Calculated properties

1. monoclinic ZrO2, As substituting for O, threefold O site, charge +5, As relaxed off the site, like an interstitial beside a vacancy: r²SCAN 2nd shortest As–Zr distance, counting neighbors of As and of its unrelaxed position 3.00 Å, spring constant for stretching between arsenic and the 2nd closest zirconium atom adjacent to it or to its initial position 5.8 eV/Å², As–Zr distance for the 3rd nearest Zr atom among the neighbors of As and of its initial site 3.21 Å, k_stretch(As–Zr) for the 3rd closest Zr to As among those adjacent to it or to its initial site 3.1 eV/Å², distance r(As–O) to the 6th nearest O (counting atoms neighbouring As or its site before relaxation) 3.22 Å, longitudinal spring constant between arsenic and its 6th nearest oxygen atom among the neighbors of its relaxed and initial positions -0.6 eV/Å²